a free-standing (001) film of 6 cation layers cut from polar orthorhombic (Pca21) ZrO2, polar axis c, 1×2 cell, with 2 × (OH⁻ added on the positive face and H⁺ added on the negative face), doped with 1 Ce for Zr per 53 Å² cell, dopants in the middle layers
functional: r²SCAN+rVV10
remark: not checked against measurements
solution energy per Ce, taking up fluorite CeO2 and giving off monoclinic ZrO2: 0.410 eV per Ce